{"compound": "CaAu2", "space_group": "Imma", "system": "(011) top surface, current along [100], single crystal with fully diffuse surfaces", "method": "r2SCAN + a Boltzmann size-effect model", "remark": "not checked against measurements; its bulk resistivity comes from a calculation that missed its lab check", "thin-film resistivity at 295 K (5 nm thick) [μΩ cm]": 18.9, "thin-film resistivity at 295 K (10 nm thick) [μΩ cm]": 14.5, "thin-film resistivity at 295 K (20 nm thick) [μΩ cm]": 12.1}
{"compound": "orthorhombic intermetallic Pd3Be", "space_group": "Cmcm, orthorhombic", "system": "orientation-averaged, single crystal, diffuse surface scattering (p = 0)", "method": "r2SCAN + a Boltzmann size-effect model", "remark": "not checked against measurements; its bulk resistivity comes from a calculation that missed its lab check", "thin-film resistivity at 295 K (5 nm thick) [μΩ cm]": 17.0, "thin-film resistivity at 295 K (10 nm thick) [μΩ cm]": 11.7, "thin-film resistivity at 295 K (20 nm thick) [μΩ cm]": 8.73, "thin-film resistivity at 295 K (50 nm thick) [μΩ cm]": 6.83}
{"compound": "tetragonal MoB", "system": "orientation-averaged, single crystal, diffuse surface scattering (p = 0)", "method": "RPBE + a Boltzmann size-effect model", "remark": "not checked against measurements; its bulk resistivity comes from a calculation that missed its lab check", "thin-film resistivity at 295 K (5 nm thick) [μΩ cm]": 25.3, "thin-film resistivity at 295 K (10 nm thick) [μΩ cm]": 20.0, "thin-film resistivity at 295 K (20 nm thick) [μΩ cm]": 17.3, "thin-film resistivity at 295 K (50 nm thick) [μΩ cm]": 15.7}